Simulation summary

| Compound | Symmetry | Case | Theory | Remark | Defect formation energy [eV] |
|---|---|---|---|---|---|
| titanium platinum sulfide TiPt3S8 | P-3m1 | neutral Vac_S center (site 2 of 4), 48 atoms per supercell, pure elements as reference | HSE06+D3(BJ) | doubtful: it includes the strain energy of another functional's geometry | 2.62 |